Simulation summary

| crystal | symmetry | theory | lowest optical phonon frequency at Γ (imaginary shown as negative) [1/cm] |
|---|---|---|---|
| CaCu | #63 | HSE | 111.9 |